Computed values

## ferroelectric orthorhombic HfO2, La–Y defect pair (La_Hf–Y_Hf)
HSE06 results
pairing energy for Fermi energy at mid-gap (positive = bound): -0.12 eV
pairing energy for Fermi energy at the conduction band edge (positive = bound): -0.12 eV
pairing energy for neutral pair from neutral constituents (positive = bound): 0.74 eV

## wurtzite GaN [P63mc], Al on Ga's site next to interstitial H
r2SCAN results
pairing energy for Al_Ga⁰ + H_i⁺¹ -> (Al_Ga-H_i)⁺¹ (positive = bound): 0.02 eV
pairing energy for Al_Ga⁰ + H_i⁻¹ -> (Al_Ga-H_i)⁻¹ (positive = bound): 0.14 eV

## monoclinic ZrO2, La–Sc defect pair (La_Zr–Sc_Zr)
HSE06 results
pairing energy for Fermi energy at mid-gap (positive = bound): -0.10 eV
pairing energy for Fermi energy at the conduction band edge (positive = bound): -0.10 eV

## 4H-SiC, Mg–C defect pair (Mg_Si–C_i)
HSE06 results
remark: Mg_Si–C_i can rearrange into a lower defect
pairing energy for Mg_Si⁻¹ + C_i⁺² -> (Mg_Si-C_i)⁺¹ (positive = bound): 2.57 eV
pairing energy for Mg_Si⁻¹ + C_i⁺¹ -> (Mg_Si-C_i)⁰ (positive = bound): 2.63 eV
pairing energy for Mg_Si⁻² + C_i⁺¹ -> (Mg_Si-C_i)⁻¹ (positive = bound): 1.91 eV
pairing energy for Mg_Si⁻² + C_i⁰ -> (Mg_Si-C_i)⁻² (positive = bound): 0.96 eV

## corundum (Al2O3), Ge–Ti defect pair (Ge_Al–Ti_Al)
PBE0 results
pairing energy for Ge_Al⁺¹ + Ti_Al⁺¹ -> (Ge_Al-Ti_Al)⁺² (positive = bound): -0.37 eV
pairing energy for Ge_Al⁺¹ + Ti_Al⁰ -> (Ge_Al-Ti_Al)⁺¹ (positive = bound): 0.08 eV
pairing energy for Ge_Al⁻¹ + Ti_Al⁰ -> (Ge_Al-Ti_Al)⁻¹ (positive = bound): 0.17 eV
pairing energy for Ge_Al⁻¹ + Ti_Al⁻¹ -> (Ge_Al-Ti_Al)⁻² (positive = bound): -0.29 eV

## ZrHfO4 [Pc], Al–W defect pair (Al_Zr–W_Hf), long-range-ordered alloy
HSE06 results
remark: some electrons of Al_Zr–W_Hf(-4) may be the host's own; some electrons of W_Hf(-3) may be the host's own
pairing energy for Al_Zr⁻¹ + W_Hf⁻³ -> (Al_Zr-W_Hf)⁻⁴ (positive = bound): -0.17 eV

## low quartz (SiO2), vacancy–Li defect pair (V_Si–Li_i)
HSE06 results
remark: v_Si(-3) may not be converged
pairing energy for V_Si⁻³ + Li_i⁺¹ -> (V_Si-Li_i)⁻² (positive = bound): 5.17 eV

## diamond cubic Si, As–Sb defect pair (As_Si–Sb_Si)
r2SCAN results
pairing energy for As_Si⁺¹ + Sb_Si⁺¹ -> (As_Si-Sb_Si)⁺² (positive = bound): -0.54 eV